Simulation summary

Q: What does PBEsol give for α-CsCl (Pm-3m, #221)?
A: The longitudinal acoustic velocity (polycrystalline average) is 2.832 km s⁻¹, the polycrystalline shear wave velocity is 1.623 km s⁻¹ and the ΘD (elastic) is 166.1 K.
Experimentally, CsCl (Pm-3m) has a longitudinal speed of sound of 2.82 km/s (CsCl type, 286 K, Hill average from single-crystal constants, ultrasonic pulse), a transverse speed of sound of 1.586 km/s (CsCl type, 298 K, Hill average from single-crystal constants, ultrasonic pulse) and a Debye temperature of 168 K (CsCl structure, from elastic constants, near 0 K).